Computed values

Cmm2 V₂MoO₈ (010)/Fd-3m Si (110) interface by r2SCAN+rVV10 => work of separation 2.54 J/m^2, shortest interatomic distance across the interface 1.68 Å, interface dipole potential 1.51 eV